{"formula": "SbSBr", "sg": "Pnma, No. 62", "xc": "rev-vdW-DF2", "formation energy [eV per atom]": -0.48}
{"formula": "AlTiNi₂", "sg": "Fm-3m, No. 225", "xc": "HSEsol", "formation energy [eV per atom]": -0.66}
{"formula": "strontianite (SrCO₃)", "observed": "formation enthalpy = -1220.1 kJ/mol, or -2.5291 eV/atom (298 K)", "xc": "BEEF-vdW, with its ensemble's spread", "formation energy [eV per atom]": -2.33}
{"formula": "rutile (TiO₂)", "observed": "formation enthalpy = -226 kcal/mol (rutile, 298 K)", "xc": "r2SCAN+D4", "formation energy [eV per atom]": -3.37}
{"formula": "mullite-type Fe₄Bi₂O₉", "xc": "rev-vdW-DF2", "formation energy [eV per atom]": -1.36}
{"formula": "ZnBi₂B₂O₇", "sg": "Pba2, No. 32", "xc": "rev-vdW-DF2", "formation energy [eV per atom]": -1.91}
{"formula": "orthorhombic NaBF₄", "observed": "formation enthalpy = -1844.7 kJ/mol (298 K)", "xc": "DFT (LDA)", "formation energy [eV per atom]": -3.16}
{"formula": "TiAg₂Cs₂S₄", "sg": "P4₂/mcm, No. 132", "xc": "DFT-PBE", "formation energy [eV per atom]": -1.03}